At the r2SCANh level, CsCuSe in No. 194 (on the lattice of TlCuSe) shows a calculated lowest direct band-gap energy E$_{dir}$ of 2.129 eV.
At the PET-OMat-S (machine-learned potential) level, InGaB2P4 in P1 shows an E$_{form}$ of -0.1 eV per atom.
According to r2SCAN meta-GGA, EuNiSnGe$_{2}$ in No. 107 has a DOS within ~0.2 eV of E$_{F}$ of 0.503 states/eV per atom, a spin polarisation near the Fermi level of 36.85 % and a maximum local spin moment of 6.481 μ_B.
According to GGA-PBEsol, CoPd$_{2}$ in No. 63 (spins up-up-down-down) has a DOS within ~0.4 eV of E$_{F}$ of 1.600 states/eV per atom, a maximum local spin moment of 1.959 μ_B and a ΔE with respect to the parallel-spin start of 192.0 meV per Co atom.
At the rVV10 level, C$_{5}$H$_{11}$NO$_{2}$ in No. 14 (at 2 GPa) (remark: doubtful) shows a m$_{h}$* (harmonic average over directions) of 3.523 mₑ.
At the r2SCAN meta-GGA level, Ti3NbC2N2 in R3m (-3% uniaxial strain along [11-20]) shows a DOS within ~0.2 eV of E$_{F}$ of 0.358 states/eV per atom, an energy relative to the unstrained structure of 13.81 meV per atom and a uniaxial stress σ (positive in tension) of -14.78 GPa.
At the WC level, C54 TiGe$_{2}$ in No. 70 (+0.5% biaxial strain in the (010) plane) shows a calculated energy gap of 0.0 eV. Experimentally, unstrained TiGe2 (Fddd) has a band gap of 0 eV (metallic, no gap).
At the GGA-PBEsol level, Cr$_{3}$Ir$_{7}$ in No. 12 shows a net spin moment of 0.3 Bohr magnetons per atom.